DFT results

Compound & Symmetry & System & Method & Remark & Result \\
\hline
As$_4$Cd$_3$HgSb$_4$ & R3m & +3% isotropic strain within the (0001) plane & r2SCAN & - & lowest q = 0 optical phonon frequency ν$_{opt}$ (minus sign if imaginary) 34.43 cm^-1 \\
Ga$_4$MgO$_8$Zn & F-43m & - & HSE06 & doubtful: it includes the strain energy of another functional's geometry & energy relative to the composition-weighted average of ZnGa$_2$O$_4$ and MgGa$_2$O$_4$ in their Fd-3m forms -1.153 meV atom⁻¹ \\